Calculated properties

| crystal | space group | case | functional | QTAIM charge of a single B atom 4.2 Å away from the defect centre [e] |
|---|---|---|---|---|
| h-BN | P63/mmc | defect pair of Al incorporated on the B sublattice and a N-on-B antisite (AlB–NB), experimental lattice constants, q = +2 | r2SCAN meta-GGA | 2.22 |